Computed values

Calculations on fct CoPt (-1.2% uniaxial strain parallel to [110]) with r2SCAN meta-GGA yield a lowest q = 0 optical phonon frequency ν_opt (minus sign if imaginary) of 150.3 cm^-1. With DFT (PBEsol), we obtain for Ga3AlAsSb3 [#25] (ε_biax = -1.2% in the (100) plane) (remark: without LO-TO splitting) a highest Γ-point phonon frequency of 336 cm^-1.